First-principles data

HSE06 ΔSCF on r2SCAN geometries gives a Ga atom (neighbours O at 1.84, 1.86, 2.09 and 2.16 Å; H at 1.66 Å; nearest metal In at 3.03 Å; 1.66 Å from the defect) at an O vacancy holding one H (charge +1; as H on metal; the missing O was bonded to 2 In and 1 Ga; nearest metals Ga at 1.9 Å, In at 2.3 Å, In at 2.6 Å, Zn at 2.8 Å and In at 3.1 Å) in a-InGaZnO₄ (cooling rate 270 K/ps) (remark: not checked against measurements; a learned potential made the glass; without the cell's charged background, about 0.2 eV higher per unit of positive charge) a core-level Ga 2p binding-energy shift (relative to its element's mean in the defect-free film) of 0.59 eV.
r2SCAN ΔSCF gives a Ga atom (with a share of the trapped electrons; neighbours O at 1.87 and 1.94 Å; nearest metal Ga at 2.49 Å; 3.2 Å from the defect) at interstitial H (charge -1; as a hydroxyl; nearest metals Ga at 2.4 Å, Ga at 2.4 Å, Ga at 2.8 Å, Ga at 3.2 Å and Ga at 3.4 Å) in amorphous Ga₂O₃ (remark: not checked against measurements; a learned potential made the glass; metals trap two of the electrons, and in HSE06 such forms are almost never as stable as charge +1; includes a lasting rearrangement of the glass; without the cell's charged background, about 0.2 eV higher per unit of positive charge) a core-level Ga 2p binding-energy shift (relative to its element's mean in the defect-free film) of 0.09 eV.